With r2SCAN, we obtain for a Si dangling bond (backed by three N) with added H near the interface of SiO2 on Si3N4 (model 2) (2.4 Å into the amorphous Si3N4 from interface 2) (remark: one site in one model; shallow levels aren't counted; a lower structure may be missing) a stable charge state across the a-Si$_3$N$_4$ band gap of 0.00 e.